First-principles data

compound & space group & functional & remark & B$_0$ [GPa] \\
\hline
Cs3AgBr2 & I4/mmm & MACE-MPA-0 (machine-learned potential) & - & 6 \\
tetragonal HfTiMoPt & P4mm & PET-OMat-S (machine-learned potential) & - & 173 \\
trigonal Hf$_2$TaSe$_3$Te$_3$ & P3m1 & rVV10 & - & 33 \\
orthorhombic Sc$_2$Zr$_2$SiGe$_3$As$_4$ & Fmm2 & PBEsol & - & 105 \\
hexagonal LaTeF & P6$_3$/mmc & PBEsol & - & 76 \\
orthorhombic TiPtZn & Cmcm & SevenNet-l3i5 (machine-learned potential) & - & 138 \\
orthorhombic CsHSe & Ama2 & PBEsol & - & 11 \\
orthorhombic ZnGa$_3$Ge$_4$ & Imm2 & PET-OMAD-S (machine-learned potential) & doubtful: it relaxed to a cell whose proportions differ from the given one's by over 8% & 61 \\
orthorhombic ordered Ta$_{0.5}$Nb$_{0.5}$As & Imm2 & r2SCAN & - & 180 \\
trigonal TlCdRhI$_6$ & P312 & PBEsol & - & 18 \\
trigonal ScGaAl$_2$N$_4$ & P3m1 & LDA & - & 189 \\
rhombohedral CaRuCu$_2$ & R3m & PBEsol & - & 77 \\
orthorhombic CdZn$_2$HgSTe$_3$ & Amm2 & Stillinger-Weber (force field) & - & 57 \\
orthorhombic Sn$_3$GeSi$_2$ & Imm2 & LDA & - & 62 \\
trigonal Zr$_2$MoC$_2$N & P$\bar{3}$m1 & PET-OMAD-S (machine-learned potential) & - & 257 \\
BaPdF6 & Fm-3m & HSE06 & - & 42 \\
tetragonal V$_2$WSi$_2$ & P4/mbm & PBEsol & - & 224 \\
rhombohedral ZrGe$_5$N$_8$ & R$\bar{3}$m & PET-MAD-S 1.6+D3(BJ) (machine-learned potential) & - & 225 \\
cubic V$_6$GeAs & Pm$\bar{3}$ & PBEsol & - & 207 \\
MoRh2 & Immm & HSE06 & - & 301 \\
cubic RuPdSi & F$\bar{4}$3m & LDA & - & 226 \\
orthorhombic NiAgIn & Imma & SevenNet-0 (machine-learned potential) & - & 83 \\
rhombohedral In$_5$Al$_2$P$_7$ & R3m & PBEsol & - & 72 \\
tetragonal Mg$_3$AlN$_3$ & P4/mmm & SevenNet-0 (machine-learned potential) & - & 111 \\